DFT results

With DFT-r2SCAN, we obtain for a neutral Mo vacancy (next to 1 Co, 10 Mo and 3 Ti) in TiMo₆Co (space group C2/m) (24-site supercell) an electronic density of states near the Fermi level (within about 0.4 eV) of 0.836 states/eV per atom, a degree of spin polarisation around E_F of 7.68 %, a net magnetic moment of the simulation cell (spin only) of 6.291 Bohr magnetons and a maximum local spin moment of 1.847 Bohr magnetons. Calculations on a neutral Ga vacancy (next to 2 As and 2 Sb) in Ga₄PAs₂Sb (space group Amm2) (supercell size: 32 atoms, reference: pure elements) with DFT (LDA) (remark: doubtful: it includes the strain energy of another functional's geometry) yield an energy of formation of 1.84 eV. Calculations on Re substituting for Cd in chalcopyrite CdGeP2 (space group I-42d) (1 in 10) with DFT-PBEsol yield an energy of substitution of 1.70 eV. Calculations on Hg on the Zn site in Au₂ZnAt₄ (space group P-42m) (1/4 substitution) with PET-MAD-S 1.6 (machine-learned potential) (remark: doubtful: it relaxed to a cell whose proportions differ from the given one's by over 8%) yield an energy of substitution of 0.75 eV. Calculations on Cs₂VF₄ (space group I4/mmm) with r²SCAN+rVV10 (remark: not the ground state) yield a maximum local spin moment of 2.408 Bohr magnetons. Calculations on Mo₄Co₄GeSi₃ (space group C2) with MS-B86bl yield an electronic density of states near the Fermi level (within about 0.4 eV) of 0.648 states/eV per atom. Calculations on a (0 1 0)-oriented Ti₅WGe₂Si₂ surface (space group Cmmm) (d_slab = 6.5 Å) with optB88-vdW (remark: doubtful: it includes the strain energy of another functional's geometry) yield a γ_surf of 1.39 J/m2. Calculations on a (11-20)-oriented ZrFeSb surface (space group P6₃mc) (d_slab = 4.3 Å) with PBEsol+DMFT yield a highest long-lived on-site d-electron moment in the paramagnetic (PM) phase of 1.798 Bohr magnetons, a largest instantaneous d-shell magnetic moment of 2.322 Bohr magnetons and an effective mass enhancement of 3.720. Calculations on InAl4N5 (space group I-4) with r²SCAN+SOC yield an average volume per atom of 11.3 Å3/atom. With DFT-r2SCAN, we obtain for Ni₁₀Ag₂ZnSb₃ (space group Pmm2) (short dopant–dopant distance) an electronic density of states near the Fermi level (within about 0.4 eV) of 0.753 states/eV per atom and a pair interaction energy (negative = attractive) of -0.833 eV. Calculations on Cr₂Rh₃Zn (space group P4/mmm) with optB86b-vdW yield an electronic density of states near the Fermi level (within about 0.2 eV) of 1.080 states/eV per atom, a degree of spin polarisation around E_F of 80.24 % and a maximum local spin moment of 2.281 Bohr magnetons. Calculations on B6C (space group R-3m) with mBEEF yield an electronic density of states near the Fermi level (within about 0.4 eV) of 0.147 states/eV per atom. Calculations on MgSnP (space group R-3m) with r²SCAN+SOC yield an average volume per atom of 26.4 Å3/atom. Calculations on Ti on the Ta site in Ta₄AlGe (space group P4/mcc) (1/16 substitution) with PET-MAD-S 1.6 (machine-learned potential) yield an energy of substitution of -0.24 eV. Calculations on a neutral Sr vacancy in Sr₃GeO₅ (space group P-43m) (36-site supercell) with Hartree-Fock yield a calculated HOMO-LUMO gap of 11.66 eV. Calculations on a (10-10) film of MgRh2 (about 13 Å thick, with Cd for the outermost Mg) with HSE12s yield an electronic density of states near the Fermi level (within about 0.2 eV) of 0.498 states/eV per atom. Calculations on a neutral K vacancy (next to 4 F and 2 H) in K₃H₂F (space group I4/mmm) (30-site supercell) with DFT-PBEsol yield a net magnetic moment of the simulation cell (spin only) of 1 Bohr magnetons and a maximum local spin moment of 0.154 Bohr magnetons. Calculations on a neutral As vacancy (next to 4 In) in In₃AlP₂As₂ (space group P3m1) (32-site supercell) with DFT-PBEsol (remark: doubtful: the moment doesn't fit the electron count, so bands are partly filled on this k-mesh) yield a net magnetic moment of the simulation cell (spin only) of 0.557 Bohr magnetons and a maximum local spin moment of 0.059 Bohr magnetons. With DFT-r2SCAN, we obtain for a neutral H interstitial in VCo8 (space group I4/mmm) (27-atom cell) (remark: doubtful) an electronic density of states near the Fermi level (within about 0.4 eV) of 0.810 states/eV per atom, a degree of spin polarisation around E_F of -58.70 %, a net magnetic moment of the simulation cell (spin only) of 35.29 Bohr magnetons and a maximum local spin moment of 1.784 Bohr magnetons. Calculations on a neutral Pt vacancy in Ca₃YPt₄ (space group I4/mmm) (supercell size: 32 atoms, reference: pure elements) with optB88-vdW (remark: doubtful: it includes the strain energy of another functional's geometry) yield an energy of formation of 2.02 eV. With DFT-r2SCAN, we obtain for TiNb2Si6 (space group C222) a ρ_calc of 5.164 g/cm3, an average nearest-neighbor distance of 2.564 Å, a lattice constant a of 4.757 Å, a lattice parameter b of 8.270 Å, a c-axis lattice parameter of 6.574 Å and an average bond length from Si to its 10 closest atoms of 2.684 Å. With DFT-r2SCAN, we obtain for a neutral Al-on-Ni antisite defect in LaNi₂Al₃ (space group P6/mmm) (supercell size: 54 atoms, reference: pure elements) an energy of formation of 0.31 eV. Calculations on Cr3MoFe16Rh4 (space group P-43m) with DFT-r2SCAN (remark: doubtful) yield a ρ_calc of 8.283 g/cm3, an average nearest-neighbor distance of 2.519 Å, a lattice constant a of 6.784 Å, an average bond length from Cr to its 16 closest atoms of 2.842 Å and an average bond length from Mo to its 16 closest atoms of 2.847 Å. Calculations on Zn substituting for Co in AuCoO2 (space group P63/mmc) (1 in 8) with RS-DDH (remark: doubtful) yield a calculated largest gap near E_F of 0.685 eV, a net magnetic moment of the simulation cell (spin only) of 0.000 Bohr magnetons and a maximum local spin moment of 0.000 Bohr magnetons.